First-principles data

An In atom (bonded to 6 O at 2.10 to 2.40 Å) in amorphous In₂O₃ (a-In₂O₃) (pristine, quenched model 3) was studied in HSE06 on r2SCAN geometries (remark: such values missed their lab check, which had only other elements; a learned potential made the glass), where its ¹¹⁵In NQCC (C_Q) equals -227 MHz.
Within ωB97M-V//ωB97X-D3(BJ), gaseous FeH2(CO)2 (name: dicarbonyldihydridoiron) (remark: not checked against measurements; spin-contaminated) is found to have an anion vertical detachment energy of 2.21 eV.